Computed values

formula & symmetry & system & theory & remark & result \\
\hline
Li2TeI6 & - & neutral Li-on-Te antisite in a sheet, calculated in a cell of 63 atoms & DFT-r2SCAN & - & work function φ 6.39 eV \\
Al3Ga2Zr(001) & C2/c, No. 15 & film 7.8 angstroms in thickness & r2SCAN+SOC & - & work function φ 4.18 eV \\
Cu2RuBa3O9 & P-3m1, No. 164 & neutral Ru-on-Cu antisite, calculated in a cell of 30 atoms & DFT-PBEsol & doubtful & DOS within ~0.4 eV of EF 0.511 states/eV per atom; spin polarization near EF 16.35 %; net magnetic moment of the simulation cell (spin only) 1.335 μB; maximum atom-resolved spin moment 0.875 μB \\
YZrN2 & P4/mmm & Ti substituting for Y, 1 in 8 & DFT-HSE06 & - & substitutional energy 0.39 eV \\